Calculated properties

When the Hf3Ta/amorphous hafnium oxide interface is calculated with r2SCAN meta-GGA (remark: a learned potential made the glass; this method failed a lab check: effective work function on HfO₂), the effective work function is 3.525 eV.

When I-42d CuAlS2(110) on Pnma Sb2S3(101) is calculated with r2SCAN+rVV10, the work of separation is 0.66 J/m², the shortest distance across is 2.24 Å and the interface dipole is 0.49 eV.

When amorphous BeO on GaAs is calculated with dielectric-dependent PBE0 (remark: a learned potential made the glass; this method failed its lab check), the calculated insulator gap is 8.335 eV.

When P31c Si3N4(10-10) on C2/m Ga2O3(100) is calculated with r2SCAN+rVV10 with HSE06 band edges, the valence offset (film less substrate) is 1.82 eV and the conduction offset (film less substrate) is 3.80 eV.

When a HfSn contact on diamond(100) is calculated with r2SCAN with HSE06 band edges (remark: this method failed its lab check), the electron barrier is 3.95 eV and the hole barrier is 1.35 eV.

When monoclinic gallium oxide (100) with a hafnium tritelluride (001) overlayer is calculated with r2SCAN+rVV10 (remark: this method failed a lab check: work of separation), the work of separation is 0.37 J/m².

We ran a dielectric-dependent hybrid+SOC on the BiAl0.5Sc0.5O3–silver niobate heterointerface, coherently strained to (001)-oriented BiAl0.5Sc0.5O3 (remark: this method failed a lab check: barrier for electrons) and found that its electron barrier from the first layer into the second is -1.041 eV.

When InGaAs2(100) [zincblende (110)] with a germanium(110) overlayer is calculated with r2SCAN+rVV10, the work of separation is 1.89 J/m², the shortest distance across is 2.46 Å and the interface dipole is 0.08 eV.

We ran r2SCAN+rVV10 with HSE06 band edges on yttrium oxyorthogermanate (20-1) on a calcium fluoride (110) substrate and found that its valence offset (film less substrate) is 2.85 eV and its conduction offset (film less substrate) is -0.78 eV.

When a LaPb3 contact on H-terminated diamond(110) is calculated with r2SCAN with HSE06 band edges (remark: this method failed its lab check), the electron barrier is 4.92 eV and the hole barrier is 0.38 eV.

We ran r2SCAN meta-GGA on largely disordered CdTc on amorphous HfO2 with 2 O/nm² between them (remark: a learned potential made the glass; this method failed its lab check) and found that its effective work function is 4.395 eV.

We ran r2SCAN+rVV10 on neodymium nitride (100) with a strontium metasilicate (11-1) overlayer and found that its work of separation is 0.57 J/m², its shortest distance across is 2.35 Å and its interface dipole is 0.08 eV.

When a rhodium(111) contact to cesium azide (110) is calculated with r2SCAN+rVV10 with HSE06 band edges (remark: this method failed a lab check: a barrier's change between two metals on one substrate), the electron barrier is 4.85 eV and the hole barrier is 0.55 eV.

When a lutetium contact on aluminum antimonide (001) is calculated with r2SCAN meta-GGA, the interface energy is -1.38 J/m².

When Pd(001) on Nb-ended Nb2AlC(0001) (211 MAX structure) is calculated with r2SCAN+rVV10 (remark: this method failed its lab check), the work of separation is 5.61 J/m², the work of adhesion (at most twice the metal's surface energy) is 4.20 J/m² and the contact angle is 0 degrees.

When a Hf5Si3 contact on AlGaN2(0001) is calculated with r2SCAN with HSE06 band edges (remark: this method failed its lab check), the electron barrier is 0.73 eV and the hole barrier is 3.46 eV.

When a zirconium silicon sulfide (001) contact to cubic strontium zirconate (110) is calculated with r2SCAN+rVV10 with HSE06 band edges (remark: this method failed a lab check: a barrier's change between two metals on one substrate), the electron barrier is 1.42 eV and the hole barrier is 3.43 eV.

When an AuGa2 contact on zinc oxide (0001) is calculated with r2SCAN meta-GGA, the interface energy is 0.28 J/m².

We ran r2SCAN+rVV10 with HSE06 band edges on CuBSe2(101) on a calcium cyanamide (01-12) substrate and found that its valence offset (film less substrate) is 1.16 eV and its conduction offset (film less substrate) is -1.35 eV.

When copper gallium diselenide (110) on an InGaSb2(100) [zincblende (110)] substrate is calculated with r2SCAN+rVV10 with HSE06 band edges, the valence offset (film less substrate) is -0.90 eV and the conduction offset (film less substrate) is 0.35 eV.

When a TiRu contact on gallium nitride (000-1) is calculated with r2SCAN with HSE06 band edges (remark: this method failed its lab check), the electron barrier is 1.34 eV and the hole barrier is 1.82 eV.

When I4/mmm TiAl3(101) on Fm-3m Co2MnSi(211) is calculated with r2SCAN+rVV10, the work of separation is 4.02 J/m², the shortest distance across is 2.25 Å and the contact potential is 0.13 eV.

We ran HSE06+SOC on ZnSe0.6875Te0.3125/Zn0.4375Mg0.5625S0.1875Se0.8125 on GaAs(001) and found that its electron barrier from the first layer into the second is 0.101 eV, its hole barrier from the first layer into the second is 1.110 eV, its calculated first layer's gap is 1.835 eV and its calculated second layer's gap is 3.046 eV.

We ran r2SCAN+rVV10 on rhombohedral lanthanum aluminate (01-12) with a TiGa3(001) overlayer and found that its shortest distance across is 1.85 Å.

When the AlGaN (6.25% Al)–InGaN (25% In) heterointerface, coherently strained to (0001)-oriented ZnO is calculated with HSE06+SOC (remark: this method failed a lab check: barrier for holes), the hole barrier from the first layer into the second is -0.212 eV.

When HfSi on CdS(0001) is calculated with r2SCAN with HSE06 band edges (remark: this method failed a lab check: a barrier's change between two contacts on one III–V crystal; this method failed a lab check: a barrier's change between two nitrides or other such compounds on Si or Ge), the electron barrier is 0.45 eV and the hole barrier is 1.71 eV.

We ran r2SCAN+rVV10 with HSE06 band edges on P-4m2 AlInP2(100) [zincblende (110)] on P-4m2 AlInAs2(100) [zincblende (110)] (remark: not checked against measurements) and found that its valence offset (film less substrate) is -0.59 eV and its conduction offset (film less substrate) is 0.20 eV.

We ran r2SCAN+rVV10 on cubic cadmium sulfide (110) with a tetragonal barium titanate (100) overlayer and found that its work of separation is 0.75 J/m², its shortest distance across is 2.39 Å and its interface dipole is -0.66 eV.

When tantalum carbide (100) with a magnesium hydroxide (0001) overlayer is calculated with r2SCAN+rVV10 (remark: this method missed its lab check), the electronic permittivity of the film along the normal is 2.55.

We ran r2SCAN with HSE06 band edges on La on GaN(0001) (remark: this method failed its lab check) and found that its electron barrier is 0.28 eV and its hole barrier is 2.88 eV.

When PdTe on Ge(110) is calculated with r2SCAN with HSE06 band edges (remark: this method failed its lab check), the electron barrier is 0.66 eV and the hole barrier is -0.01 eV.

We ran r2SCAN+rVV10 on Imma BaAg2(011) on Pca21 HfO2(210) and found that its shortest distance across is 2.46 Å and its interface dipole is -0.95 eV.